Computed values

Sc5AlN6 [C2/m] by DFT-HSE06 => calculated E$_g$^dir 2.46 eV